Calculations on CePdGa6 (space group P4/mmm) with r²SCAN yield a volumetric mass density of 7.37 g/cm^3.

With r²SCAN, we obtain for BaSrZnO3 (space group Cmcm) (remark: elastically unstable) a volumetric mass density of 5.26 g/cm^3.

With r²SCAN, we obtain for Ba7In3N2 (space group Cmmm) a volumetric mass density of 5.27 g/cm^3.

With r²SCAN, we obtain for CaY8 (space group I4/mmm) a volumetric mass density of 4.00 g/cm^3.

With r²SCAN, we obtain for Fe25Si9 (space group P-3) a volumetric mass density of 6.99 g/cm^3.

With r²SCAN, we obtain for In3Sn (space group P4/mmm) (remark: elastically unstable) a volumetric mass density of 7.24 g/cm^3.

With r2SCAN+rVV10, we obtain for CuNi(CN)4 (space group Cmcm) a volumetric mass density of 2.60 g/cm^3.

With r²SCAN, we obtain for BiPdF6 (space group Fm-3m) a volumetric mass density of 4.65 g/cm^3.

Calculations on ScRh3Sn2 (space group P-3m1) with r²SCAN (remark: elastically unstable) yield a volumetric mass density of 9.79 g/cm^3.

With r²SCAN, we obtain for Ti5Fe4Pd (space group P4/mmm) a volumetric mass density of 6.83 g/cm^3.

With r2SCAN+U, we obtain for ZnMoF6 (space group P-31c) a volumetric mass density of 4.45 g/cm^3.

With r2SCAN+rVV10, we obtain for Ba2PdAg3Sb4 (space group P-4m2) a volumetric mass density of 7.57 g/cm^3.

With r²SCAN, we obtain for alpha-HC(NH2)2SnI3 (space group Amm2) a volumetric mass density of 3.51 g/cm^3.

Calculations on Ca8Au2Bi (space group C2/m) with r²SCAN (remark: elastically unstable) yield a volumetric mass density of 4.27 g/cm^3.

Calculations on Sr5Ta5O17 (space group Pnnm) with r²SCAN yield a volumetric mass density of 7.19 g/cm^3.

With r²SCAN, we obtain for SrRuO3 (space group I4/mcm) a volumetric mass density of 6.48 g/cm^3. Experimentally, SrRuO3 (orthorhombic perovskite, Pnma) has a density of 6518 kg/m³.